DFT results

Calculations on Pt on Si's site near the interface of SiO2 on Si(001) (model 3) (3.4 Å into the Si from interface 1) with TASK (remark: one site in one model; shallow levels aren't counted) yield a stable charge with the Fermi level at the VBM of Si of 0.00 e and a stable charge with the Fermi level at the CBM of Si of -1 e.